crystal  symmetry  theory  largest local spin magnetic moment μ<sub>spin</sub> [Bohr magnetons]
monoclinic Nb<sub>2</sub>Co<sub>3</sub>O<sub>8</sub>  C2/c, monoclinic  PBE+U  2.670